crystal  space group  functional  bulk modulus K [GPa]  lab value
RuSi64  P-43m  r2SCAN meta-GGA  98  -
ordered TiGe0.25Si0.75  P2_1/m, #11  r2SCAN meta-GGA  150  -
Ca5Pd2Ge  I4/mcm  r2SCAN meta-GGA  41  -
ordered Zr1.5Ti0.5In2Si3Te  Amm2, #38  r2SCAN+rVV10  71  -
RuZrRhScTe2  P2_1/m, #11  r2SCAN meta-GGA  132  -
Ba6Li2NF11  P-3m1, #164  r2SCAN meta-GGA  49  -
Al4Ag3TlO12  Im-3, #204  r2SCAN meta-GGA  215  -
BiSr2I  R-3m, #166  r2SCAN+rVV10  24  -
Ni10Zn8GeAs2  P-3m1  r2SCAN meta-GGA  75  -
MgSc8In22TcS48  P1  r2SCAN meta-GGA  84  -
ordered Ga0.25Al0.75As  P-43m, #215  r2SCAN meta-GGA  75  -
Sn7MoMg8Sb15I  P1, #1  r2SCAN+rVV10  38  -
Hg2OCl2  P-1, #2  r2SCAN+D4  16  -
Hf3Si2N6  R-3m, #166  r2SCAN meta-GGA  273  -
GeSi4H2  P-3m1, #164  r2SCAN+D4  34  -
Ag5F  P-3m1, #164  r2SCAN meta-GGA  101  -
ZnPt2Nb  I4/mmm, #139  r2SCAN meta-GGA  222  -
BaAuC4  P6/mmm  r2SCAN+rVV10  97  -
Pt8Ba2Rb  R3m, #160  r2SCAN meta-GGA  118  -
PaKO3  Pm-3m, #221  r2SCAN meta-GGA  144  -
CoSrAs  P2_13, #198  r2SCAN meta-GGA  50  -
Mo8PtCo7Sr16O48  P-1, #2  r2SCAN+U  142  -
Nowotny–Juza lithium zinc nitride  -  r2SCAN+rVV10  132  -
magnesium metasilicate (MgSiO3)  P-1, #2  r2SCAN meta-GGA  111  MgSiO3 (perovskite, Pnma): bulk modulus = 258 GPa (powder, isothermal, pressure derivative assumed 4, static compression)